Calculated properties

1. Nb$_{2}$WSi$_{3}$C$_{6}$ (#156), neutral Nb-on-W antisite, 48-atom simulation cell: HSEsol density of states within about 0.4 eV of the Fermi level 0.183 states/eV per atom
2. InGa$_{3}$Sb$_{4}$ (#6), neutral Ga vacancy (site 2 of 3), 32-atom simulation cell: DFT (r2SCAN) mean outward shift of the defect site's first shell of neighbours -0.245 Å, largest shift of a host atom 0.363 Å